[r2SCAN] La2Cu2O2SeS in P4mm: electron mass (in the ab plane) = 0.45 m_e, electron mass (along c) = 4.1 m_e
[r2SCAN] tetragonal Pd12AlSb3 in P4/mmm: nearest neighbours (Pd–Al) = 2.74 Å, nearest neighbours (Pd–Pd) = 2.74 Å, nearest neighbours (Pd–Sb) = 2.80 Å
[r2SCAN] monoclinic ScHf5 in Cm: energy of formation = 0.00 eV/atom
[r2SCAN] tetragonal Ba4Sr3In in P4/mmm: net moment = 0.00 μB/atom